Simulation summary

| formula | symmetry | functional | inelastic mean free path of electrons at 2 eV by G0W0 [nm] | inelastic mean free path of holes at 2 eV by G0W0 [nm] |
|---|---|---|---|---|
| AgAuZn2 | Fm-3m | G0W0@r²SCAN | 27.0 | 15.5 |